{"formula": "tetragonal SrAuZnGa2", "sg": "I-4m2, tetragonal", "case": "neutral H interstitial, 25-atom simulation cell, with respect to the elemental phases", "xc": "PBEsol", "formation energy [eV]": 0.0}
{"formula": "Ga4As3Sb", "sg": "I-42m", "case": "neutral Sb vacancy, 40-atom cell, from the pure elements", "xc": "r²SCAN+D4", "formation energy [eV]": 3.6}